Li4P2O7 (No. 2); r²SCAN; maximum phonon frequency 1255 1/cm; highest LO phonon frequency at Γ 1255 1/cm; average phonon frequency 505 1/cm; Debye temperature from the first moment of the phonon density of states 969 K; maximum phonon gap width Δω_max 164 1/cm; vibrational energy at 0 K 93.9 meV/atom